crystal, space group, system, method, energy relative to the unstrained structure [meV atom⁻¹], half-trace of the in-plane stress tensor (compression negative) [GPa]
HfNb7C2N6, Pmm2, -3.6% biaxial strain in the (100) plane, PET-OMat-S (machine-learned potential), 67.58, -28.96